First-principles data

DFT-r2SCAN predicts that iron replacing silicon (FeSi) in a-Na₂Si₂O₅ (arithmetic mean over sites) (remark: the same calculation in HSE06 failed its lab check; a learned potential made the glass) has a transition level above valence band (+1/0) of 0.16 eV, a transition level above valence band (0/-1) of 1.50 eV and a transition level above valence band (-1/-2) of 3.83 eV.

DFT-r2SCAN predicts that a-TiCaLaW (atomic ratio Ti:Ca:La:W = 58:24:12:6) (remark: a learned potential made the glass; the alloy has partly unmixed; this method failed its lab check) has a total thermal conductivity at 300 K of 4.06 W/(m K), an electronic thermal conductivity at 300 K of 3.64 W/(m K) and a vibrational thermal conductivity at 300 K of 0.42 W/(m K).